DFT (r2SCAN) predicts that the Mo-Pt compound MoPt in Pmma, #51 (-1% strain applied along the [001] axis) has a longest distance from Mo to its first shell of neighbours of 2.811 Å and a mean transverse strain of 0.251 %.
DFT (PBEsol) gives the lanthanum chromium molybdenum oxide La₂CrMoO₈ in C2, #5 (+3% strain applied along the [001] axis) a longest distance from Mo to its first shell of neighbours of 1.784 Å and a mean transverse strain of -0.914 %.
DFT (r2SCAN) gives the Mo-Co compound MoCo₂ in Cmcm, #63 (pressure: 10 GPa) a longest distance from Mo to its first shell of neighbours of 2.567 Å and a change in volume of -3.260 %.
DFT (r2SCAN) gives CuMoO4-III in P-1 (-4.5% biaxial strain in the (010) plane, other dimensions held) (remark: not the ground state; doubtful: two programs disagree under PBEsol) a longest distance from Mo to its first shell of neighbours of 2.257 Å.